We ran DFT (r2SCAN) on a Cu atom occupying a Ni lattice site (CuNi) in Pt₃Ni (Pmmm) (1 in 8) (remark: doubtful: it includes the strain energy of another functional's geometry) and found that its energy of substitution is -0.05 eV.

We ran DFT (r2SCAN) on Si substituting for Al (next to 6 Al, 4 Cu and 4 Rh) in RhCu2Al3 (P4/mmm) (1 in 12) and found that its energy of substitution is 1.09 eV.

When a Mg atom occupying an Au lattice site (MgAu) in B11 TiAu (P4/nmm) (1 in 16) is calculated with MACE-MPA-0 (machine-learned potential), the energy of substitution is 0.71 eV.

We ran rev-vdW-DF2 on a N atom occupying a Te lattice site (NTe) in Nb₅Te₄ (I4/m) (1 in 12) (remark: doubtful: it includes the strain energy of another functional's geometry) and found that its energy of substitution is -0.23 eV.

When a Sr atom occupying a Nb lattice site (SrNb) in wolframite indium orthoniobate (1 in 4) is calculated with DFT (PBEsol), the energy of substitution is 8.19 eV.

We ran DFT (PBEsol) on a W atom occupying a Nb lattice site (W_Nb) in VTa₂NbC₄ (R3̄m) (1 in 4) and found that its energy of substitution is 1.45 eV.

When a Mn atom occupying a Hg lattice site (MnHg) in metacinnabar (mercury(II) sulfide) (1 in 16) is calculated with DFT (r2SCAN), the energy of substitution is -1.77 eV.

We ran r2SCAN+rVV10 on a Cu atom occupying a Fe lattice site (CuFe) in Nb₂Fe₃Co (P6₃/mmc) (1 in 18) (remark: doubtful: it includes the strain energy of another functional's geometry) and found that its energy of substitution is 0.44 eV.

When an In atom occupying a Sn lattice site (InSn) in CaCuSn (Pnma) (1 in 8) is calculated with DFT (r2SCAN), the energy of substitution is 0.39 eV.

When a Hg atom occupying an In lattice site (HgIn) (site 1 of 2) in Cu₂ZnIn₂S₅ (P1) (1 in 8) is calculated with PET-OMat-S (machine-learned potential), the energy of substitution is 1.25 eV.

We ran SCAN+rVV10 on a Nb atom occupying a Mg lattice site (NbMg) in magnesium aluminium oxide (Cmcm) (1 in 10) (remark: doubtful: it includes the strain energy of another functional's geometry) and found that its energy of substitution is 6.16 eV.

We ran DFT (PBEsol) on a B atom occupying a C lattice site (BC) in HfW₂C₂ (R3̄m) (1 in 14) and found that its energy of substitution is 0.23 eV.

When a Mo atom occupying a Ga lattice site (MoGa) in beta-gallium monoselenide (P6₃/mmc) (1 in 16) is calculated with SevenNet-0+D3(BJ) (machine-learned potential), the energy of substitution is 2.20 eV.

When a Li atom occupying a Pt lattice site (LiPt) in α-diplatinum silicide (1 in 32) is calculated with MACE-MPA-0 (machine-learned potential) (remark: doubtful), the energy of substitution is 0.46 eV.

When a Te atom occupying a S lattice site (TeS) in ε-diindium trisulfide (1 in 24) is calculated with r2SCAN+D4, the energy of substitution is 1.33 eV.

When a Bi atom occupying a Te lattice site (BiTe) (next to 3 Au, 1 Sb and 2 Sn) in AuSnSbTe₃ (P2₁/m) (1 in 12) is calculated with DFT (PBEsol), the energy of substitution is 0.44 eV.

We ran DFT (r2SCAN) on a La atom occupying a Ba lattice site (LaBa) in Ba₂Pt₈As (Cm) (1 in 6) and found that its energy of substitution is -1.54 eV.

We ran PET-OMat-S (machine-learned potential) on a Pb atom occupying a Cd lattice site (PbCd) in cadmium carbodiimide (R3̄m) (1 in 13) and found that its energy of substitution is 0.33 eV.

When an As atom occupying a S lattice site (AsS) (next to 1 Re and 2 W) in a sheet of TaWReS₆ (1 in 30) is calculated with DFT (r2SCAN), the energy of substitution is 1.94 eV.

When Hf substituting for Y in YCoSi (P4/nmm) (1 in 8) is calculated with SG4, the energy of substitution is 0.19 eV.

We ran MACE-MPA-0 (machine-learned potential) on Ge substituting for Ga (site 1 of 2) in InGaAlP3 (Pm) (1 in 4) and found that its energy of substitution is 1.30 eV.

When Fe substituting for Ni in IrRhNi2Al4 (P4/mmm) (1 in 8) is calculated with MS1 (remark: doubtful: it includes the strain energy of another functional's geometry), the energy of substitution is 0.35 eV.

We ran SevenNet-l3i5 (machine-learned potential) on a Mo atom occupying a W lattice site (MoW) (next to 2 S and 4 Se) in TaW₃S₅Se₃ (Pm) (1 in 6) (remark: doubtful: it includes the strain energy of another functional's geometry) and found that its energy of substitution is -0.35 eV.

When Cl substituting for O (6-fold site) in SrCu2O3 (Cmmm) (1 in 18) is calculated with DFT (PBEsol), the energy of substitution is 1.95 eV.

We ran PET-OMAD-S (machine-learned potential) on an Y atom occupying a La lattice site (YLa) in LaNi₂In (P6₃/mmc) (1 in 8) and found that its energy of substitution is -0.21 eV.

We ran DFT (r2SCAN) on Ga substituting for Ge (4-fold site) in Ca2CuZn4Ge3 (C222) (1 in 9) and found that its energy of substitution is -0.06 eV.

When Zn substituting for Al (site 1 of 3) in CuAl5 (P4/mmm) (1 in 20) is calculated with hybrid DFT (HSE06) (remark: doubtful: it includes the strain energy of another functional's geometry), the energy of substitution is 0.02 eV.

We ran SevenNet-l3i5 (machine-learned potential) on a Se atom occupying a Pb lattice site (SePb) in pyrite-type plumbic oxide (1 in 8) and found that its energy of substitution is 1.05 eV.

We ran hybrid DFT (HSE06) on a Cl atom occupying a B lattice site (ClB) (9-fold site) in Ti₃B₄ (C2/m) (1 in 20) and found that its energy of substitution is 3.87 eV.

We ran DFT (r2SCAN) on a S atom occupying a Te lattice site (STe) in 1T-palladium ditelluride (1 in 36) and found that its energy of substitution is 0.33 eV.

When a Sb atom occupying a Pb lattice site (SbPb) (site 7 of 9) in PGO (P3) (1 in 15) is calculated with DFT (LDA) (remark: doubtful), the energy of substitution is 1.84 eV.

We ran BEEF-vdW on a Gd atom occupying a Ba lattice site (GdBa) in Ba₃W₂O₉ (R3̄c) (1 in 6) (remark: doubtful: it includes the strain energy of another functional's geometry) and found that its energy of substitution is 1.31 eV.